Simulation summary

## orthorhombic KInS (space group No. 62)
PET-OMAD-S (machine-learned potential) results
lowest optical phonon at the zone centre (negative if imaginary): -116.6 cm⁻¹

## Br3F (space group Cmc21)
r²SCAN+D3(BJ) results
volume: 27.7 Å³ per atom

## trigonal AlPGeS (space group No. 156)
HSE06+D3 results
lowest optical phonon at the zone centre (negative if imaginary): 82.50 cm⁻¹

## antifluorite dimagnesium silicide, under biaxial strain of -1.5% in the (110) plane
HSE results
lowest optical phonon at the zone centre (negative if imaginary): 266.3 cm⁻¹

## triclinic Na3InI5Cl (space group No. 1)
GGA-PBEsol results
mean electron effective mass: 0.48 electron masses

## orthorhombic Ga2B4N3P3 (space group No. 21)
PET-OMAD-S (machine-learned potential) results
remark: without LO-TO splitting
highest zone-center phonon frequency: 856 cm⁻¹

## SrAuIn2Ge (space group I4mm)
r²SCAN results
theoretical band gap: 0.00 eV

## trigonal In4NAs3 (space group No. 156)
MACE-MPA-0 (machine-learned potential) results
lowest optical phonon at the zone centre (negative if imaginary): 29.35 cm⁻¹

## cubic Rb2SrCdCl6 (space group No. 225)
AK13 results
hole mass (harmonic mean over directions): 1.317 m_e

## HfSn3S8 (space group R-3m)
PET-MAD-S 1.6 (machine-learned potential) results
formation energy: -0.82 eV per atom

## cubic CrIr3 (space group No. 221), uniaxial strain ε = +1% along [111]
GGA-PBEsol results
net magnetic moment: 0.30 μB per atom

## cubic SrCa3Rh (space group No. 221)
BEEF-vdW results
Poisson's ratio (Hill average): 0.253
longitudinal speed of sound in a polycrystal: 4.006 km/s
transverse speed of sound in a polycrystal: 2.303 km/s
elastic Debye temperature: 228.2 K

## monoclinic HfZrAl (space group No. 6)
r²SCAN+D3(BJ) results
density of states within about 0.4 eV of the Fermi level: 0.677 states/eV per atom
energy of mixing from Zr2Al and Hf2Al in the P-62m structure: 13.98 meV/atom

## SbAsS2F2 (space group Pmn21)
optB88-vdW results
volume: 17.7 Å³ per atom

## CdZn4STe4 (space group I-4)
r²SCAN results
static dielectric constant: 10.7

## monoclinic TiW3 (space group No. 10)
r²SCAN+D3(BJ)-ATM results
volume: 15.7 Å³ per atom

## rhombohedral B4N2PAs (space group No. 160), uniaxial strain ε = +1.6% along [11-20]
HSE results
theoretical smallest direct gap: 1.417 eV
energy relative to the unstrained cell: 2.376 meV/atom
uniaxial stress, positive in tension: 5.207 GPa

## orthorhombic Ru2PtNi (space group No. 65), under biaxial strain of +1.6% in the (100) plane
r²SCAN results
longest distance from Pt to its first shell of neighbours: 2.697 Å
strain normal to the (100) plane: -1.462 %

## orthorhombic Y2CoNiIn4 (space group No. 38)
LDA results
density of states within about 0.4 eV of the Fermi level: 0.686 states/eV per atom

## K3NaMo2O8 (space group P-3m1)
GGA-PBEsol results
remark: doubtful
mean electron effective mass: 4.90 electron masses

## trigonal Pb3SSe2 (space group No. 164)
r²SCAN results
formation energy: -0.68 eV per atom

## tetragonal PtRhB2 (space group No. 119), pressurized to 1.5 GPa
r²SCAN results
lowest optical phonon at the zone centre (negative if imaginary): 120.2 cm⁻¹

## tetragonal SrRhSi3 (space group No. 107)
HSE results
theoretical band gap: 0.00 eV

## LiAuH2 (space group R-3m), -3% uniaxial strain along [0001]
PET-MAD-S 1.6 (machine-learned potential) results
energy relative to the unstrained cell: 2.522 meV/atom
uniaxial stress, positive in tension: -2.606 GPa